DFT results

Formula	System	Theory	Remark	Segregation energy from the same sort of site in bulk RuAl (negative if bound) at the most stable site [eV]
interstitial H at the Σ3 (112)[1-10] symmetric tilt grain boundary in CsCl-type RuAl	1.15 solute atoms per nm²	PBEsol	not checked against measurements	-0.35